First-principles data

Formula	Symmetry	System	Functional	Remark	Result
Al₂Cu	P3̄m1	-	EAM (force field)	doubtful: it relaxed to a cell whose proportions differ from the given one's by over 8%; without LO-TO splitting	top optical phonon 328 cm-1
Cu₃Co	P4/mmm	-	DFT-PBEsol	-	energy of formation 0.18 eV/atom
PbSrHfSnO₆	Pmmm	at 6 GPa	DFT-PBE	-	computed band gap 3.46 eV
ordered Zr₀.₂₅Ti₀.₇₅O₂	C222	-	PW91	-	computed smallest direct gap 2.244 eV
Na₃Li₄VO₆	R3	-	PBE+U	-	largest spin moment on one atom 0.000 μB
CaZn₃O₄	Amm2	-	HSE06@PBE	-	computed band gap 2.88 eV
GaNbS4	R-3m	-	WC	-	density of states within about 0.2 eV of the Fermi level 0.402 states/eV per atom
CuSi4	Ccce	on the lattice of AuSi4	DFT-PBE	-	density of states within about 0.4 eV of the Fermi level 0.342 states/eV per atom